Pd on Si's site in diamond cubic Si [Fd-3m] (net spin 1 μB at charge +1 and 0 μB at charge 0) was studied in DD-r2SCAN (remark: the spin is unsure; other motions may carry the capture; the carrier changes its orbital on the way; such barriers missed their lab check, and real ones can be far lower), where its Marcus barrier for electron capture in charge state +1 equals 0.60 eV.
Within DD-r2SCAN, interstitial Ir in monoclinic HfO2 [P21/c] (net spin 0 μB at charge +3 and 1 μB at charge +2) (remark: a lower electronic state was found; the host also self-traps holes; such barriers missed their lab check, and real ones can be far lower) is found to have a Marcus barrier for hole capture in charge state +2 of 0.00 eV.